Q: What does DD-PBE0 on HSE06 geometries give for Os on Ti's site in rutile TiO2 (space group P42/mnm) (charge 0, spin 1, about D2h symmetry, nucleus: Ti with 6 O at 1.91 to 2.00 Å, 3.59 Å from the atom with the most spin, mean of 4 alike) (remark: not checked against measurements)?
A: The quadrupole coupling constant eQV_zz/h for titanium-47 is -18.1 MHz.